DFT results

alpha-quartz silicon dioxide | PBEsol | density: 2.578 g/cm³ | mean distance to the nearest neighbour: 1.621 Å | lattice constant a: 4.958 Å | lattice constant c: 5.453 Å | shortest distance from Si to another atom: 1.621 Å; vs experimental value: density = 2.66 g/cm³ (quartz, specific gravity), a = 4.91, c = 5.4 Å (low quartz (trigonal), low-temperature form, called beta in source)